Formula & Space group & Method & Electronic DOS in a window of about ±0.2 eV centered on the Fermi energy [states/eV per atom] \\
\hline
BiNiO₃ & P4mm & PW91 & 0.338 \\